- Gd$_{2}$ZrO$_{5}$ in Cmcm, #63, (001) surface, 16.3 Å thin film: HSEsol ionization potential 4.90 eV
- Ti$_{5}$Ta$_{5}$W$_{2}$ in C2/m, #12, neutral W on the Ta site (site 3 of 3), 36-atom supercell, referenced to the pure elements: rev-vdW-DF2 (remark: doubtful: it includes the strain energy of another functional's geometry) formation energy -0.21 eV
- CdSnZn$_{2}$Te$_{4}$ in I-4, #82: r²SCAN calculated band gap 0.58 eV
- BaSbGaS$_{4}$ in P2$_{1}$/m, #11: PBEsol lattice constant a 6.754 Å, lattice constant b 6.668 Å, lattice constant c 8.379 Å
- Mg$_{2}$Ta$_{2}$Ir$_{3}$ in R-3m, #166, substitutional Ru impurity at the Ir site (11-fold site), substituted fraction x = 1/12: r²SCAN+SOC (remark: doubtful: it includes the strain energy of another functional's geometry) substitution energy 0.86 eV
- PtTeSe4, sheet: r²SCAN+SOC electron affinity 4.54 eV
- GaBPSb in Cm, Si substituting for Sb (site 3 of 3), 1 in 6: r²SCAN+SOC density of states within about 0.4 eV of the Fermi level 0.076 states/eV per atom
- NiCl$_{2}$ in P6$_{3}$mc, #186, substitutional Se impurity at the Cl site (site 2 of 2), substituted fraction x = 1/16: r²SCAN+rVV10 lattice constant a 3.444 Å, lattice constant c 11.53 Å, mean distance from the doped site to its 3 nearest neighbours 2.404 Å, change in volume per atom 0.509 %